First-principles data

PBEsol predicts that the neutral Mg vacancy in cubic Ba3MgO (space group Pm-3m, cubic) (supercell size: 40 atoms) has an average outward relaxation of the first-neighbor shell around the defect of 0.017 Å and a maximum host-atom displacement of 0.229 Å.
r2SCAN gives the neutral Cd vacancy (site 2 of 4) in monoclinic Cd4ZnS3Se2 (space group Cm, monoclinic) (supercell size: 30 atoms) an average outward relaxation of the first-neighbor shell around the defect of -0.396 Å and a maximum host-atom displacement of 0.854 Å.
r2SCAN gives the neutral Pt vacancy in tetragonal YPt2Cu2 (space group I4/mmm, tetragonal) (supercell size: 25 atoms) an average outward relaxation of the first-neighbor shell around the defect of -0.055 Å and a maximum host-atom displacement of 0.106 Å.
r2SCAN+D3(BJ) gives a neutral Se vacancy (site 3 of 3) in TaPtSSe3 (space group P3m1) (24-atom cell) an average outward relaxation of the first-neighbor shell around the defect of -0.010 Å and a maximum host-atom displacement of 0.060 Å.
r2SCAN gives the neutral Y vacancy (site 2 of 2) in monoclinic SrY2Te4 (space group P2/m, monoclinic) (supercell size: 28 atoms) an average outward relaxation of the first-neighbor shell around the defect of 0.023 Å and a maximum host-atom displacement of 0.100 Å.
r2SCAN gives the neutral Cu vacancy in tetragonal PdCuAl2 (space group P4/mmm, tetragonal) (supercell size: 32 atoms) an average outward relaxation of the first-neighbor shell around the defect of -0.059 Å and a maximum host-atom displacement of 0.059 Å.
r2SCAN gives the neutral Zr vacancy in tetragonal CaZr2Pd9 (space group P4/mmm, tetragonal) (supercell size: 24 atoms) an average outward relaxation of the first-neighbor shell around the defect of -0.037 Å and a maximum host-atom displacement of 0.173 Å.
r2SCAN gives the neutral Pt vacancy in tetragonal FeRh2Pt (space group P4/mmm, tetragonal) (supercell size: 32 atoms) an average outward relaxation of the first-neighbor shell around the defect of -0.047 Å and a maximum host-atom displacement of 0.053 Å.